Calculated properties

With DD-RSH-CAM, we obtain for a Ge-for-Ga substitution in AlGaSb2 (P-4m2) (ordered alloy) a shortest Ge–Sb bond length, q = +1 of 2.66 Å, a germanium displacement from the lattice site in the +1 charge state of 0.01 Å, a shortest Ge–Sb bond length, q = 0 of 2.71 Å and a germanium displacement from the lattice site in the 0 charge state of 0.04 Å.